MnCr2WO8(100) (No. 65), 9.5 Å film; DFT-r2SCAN (remark: not the ground state); magnetic moment per atom: 0.75 μB/atom
Zr2PtAu3 (No. 99), Zr-site Mo (next to 6 Au and 4 Pt), 1 in 8; r2SCAN+rVV10; substitution energy: 3.31 eV
Hf2ZrO (No. 5); DFT-r2SCAN; N(E) within ~0.4 eV of EF: 0.543 states/eV per atom; ΔE_mix vs. P6322 Zr3O and P6322 Hf3O: 2.521 meV/atom
ordered In0.6Ga0.4P(010) (No. 44), 10.1 Å film; WC (remark: doubtful: it includes the strain energy of another functional's geometry); γ_surf: 0.73 J m-2